Compound, Space group, Case, Method, Zero-frequency dielectric constant ε(0) given to AMSET, Effective polar optical phonon energy [meV]
HfGeTe4, Cmc21, "temperature: 600, bands: hse06, carriers: holes, doping: 19", phonons at Γ and the response to a field (r2SCAN+rVV10), 16.5, 15
Cu1 Rb2 S4 Ta1, Fddd, "temperature: 300, bands: hse06, carriers: holes, doping: 19", phonons at Γ and the response to a field (r2SCAN), 7.8, 13
Be1 Cl1 I1, P42/nmc, "temperature: 300, bands: hse06, carriers: holes, doping: 19", phonons at Γ and the response to a field (r2SCAN+rVV10), 4.8, 58
γ-PdCl2, P21/c, "temperature: 300, bands: hse06, carriers: holes, doping: 19", phonons at Γ and the response to a field (r2SCAN+rVV10), 6.3, 34
Be4 S5 Zn1, Cmc21, "temperature: 300, bands: hse06, carriers: holes, doping: 19", phonons at Γ and the response to a field (r2SCAN), 7.5, 61
Rb1 Se2 Sm1, R-3m, -, phonons at Γ and the response to a field (PBEsol), 13.6, 22
Rb2PtSe2, Immm, "temperature: 300, bands: hse06, carriers: holes, doping: 19", phonons at Γ and the response to a field (r2SCAN+rVV10), 8.2, 14
chalcopyrite-type ZnSiP2, -, "temperature: 300, carriers: electrons, doping: 19", phonons at Γ and the response to a field (r2SCAN+rVV10), 11.2, 50
Ho1 S2 Tl1, R-3m, "temperature: 300, carriers: holes, doping: 19", phonons at Γ and the response to a field (PBEsol), 23.8, 26
Cd3ZnTe4, I-42m, "temperature: 300, bands: hse06, carriers: electrons, doping: 19", phonons at Γ and the response to a field (r2SCAN+rVV10), 10.5, 21
Ge2SbP3, Pnma, "temperature: 300, bands: hse06, carriers: holes, doping: 19", phonons at Γ and the response to a field (r2SCAN), 10.6, 32
Rb2Pd3S4, Fddd, -, phonons at Γ and the response to a field (r2SCAN), 9.5, 12
sulvanite Cu3TaS4, -, "temperature: 300, bands: hse06, carriers: electrons, doping: 19", phonons at Γ and the response to a field (r2SCAN), 6.1, 47
Cu1 Li1 N2 Sr2, C2/m, "temperature: 300, bands: hse06, carriers: holes, doping: 19", phonons at Γ and the response to a field (r2SCAN+rVV10), 14.2, 35
Mg2GeO4, Pnma, "temperature: 300, bands: hse06, carriers: electrons, doping: 19", phonons at Γ and the response to a field (r2SCAN), 7.5, 75